DFT results

| formula | space group | system | functional | remark | result |
|---|---|---|---|---|---|
| MgO | Fm-3m | in tension along [111], other stresses relaxed | PBEsol | past the first instability in r2SCAN | tensile stress (true) at 47.5% extension 71.7 GPa; tensile stress (true) at 50% extension 70.9 GPa |
| cubic titanium(III) nitride | Fm-3m | in tension along [221], other stresses relaxed | PBEsol | - | tensile stress (true) at 1% extension 4.53 GPa; tensile stress (true) at 2.5% extension 11.0 GPa; tensile stress (true) at 5% extension 21.1 GPa; tensile stress (true) at 7.5% extension 30.3 GPa; tensile stress (true) at 10% extension 38.4 GPa; tensile stress (true) at 12.5% extension 45.2 GPa |
| trigonal silicon(IV) oxide | P3121 | α-quartz structure, in uniaxial strain normal to (11-20), lateral lattice held | PBEsol | - | tensile stress (true) at 30.8% extension 40.6 GPa |
| AlN | P63mc | ordered alloy with Sc on 1 of 8 Al sites, wurtzite structure, neutral Al7ScN8 cell of symmetry P3m1, in tension along [0001], other stresses relaxed | r²SCAN | - | tensile stress (true) at 1% extension 2.76 GPa; tensile stress (true) at 2.5% extension 7.14 GPa; tensile stress (true) at 5% extension 14.6 GPa; tensile stress (true) at 7.5% extension 22.0 GPa; tensile stress (true) at 10% extension 28.8 GPa; tensile stress (true) at 12.5% extension 34.0 GPa |
| BN | F-43m | in tension along [100], other stresses relaxed | r²SCAN | past the first instability in r2SCAN | tensile stress (true) at 42.5% extension 189.8 GPa; tensile stress (true) at 45% extension 189.8 GPa; tensile stress (true) at 47.5% extension 188.6 GPa; tensile stress (true) at 50% extension 186.3 GPa; tensile stress (true) at 52.5% extension 182.3 GPa |
| tetragonal tungsten silicide | I4/mmm | C11b structure, in uniaxial strain normal to (110), lateral lattice held | PBEsol | past the first instability in r2SCAN | tensile stress (true) at 12% extension 36.3 GPa; tensile stress (true) at 15% extension 39.9 GPa; tensile stress (true) at 18% extension 42.2 GPa; tensile stress (true) at 21% extension 43.3 GPa; tensile stress (true) at 24% extension 43.4 GPa; tensile stress (true) at 27% extension 42.8 GPa |
| hexagonal tungsten(IV) selenide | P63/mmc | 2H polytype, in tension along [0001], other stresses relaxed | optB88-vdW | - | tensile stress (true) at 1% extension 0.42 GPa; tensile stress (true) at 2.5% extension 0.88 GPa; tensile stress (true) at 5% extension 1.41 GPa; tensile stress (true) at 7.5% extension 1.67 GPa; tensile stress (true) at 8.8% extension 1.73 GPa; tensile stress (true) at 10% extension 1.76 GPa |
| monoclinic gallia | C2/m | β-gallia-type structure, axes b < c < a, β = 104°, in uniaxial strain normal to (001), lateral lattice held | RPBE | - | tensile stress (true) at 1.2% extension 3.44 GPa; tensile stress (true) at 3% extension 8.24 GPa; tensile stress (true) at 6% extension 15.4 GPa; tensile stress (true) at 7.5% extension 18.2 GPa; tensile stress (true) at 9% extension 20.7 GPa |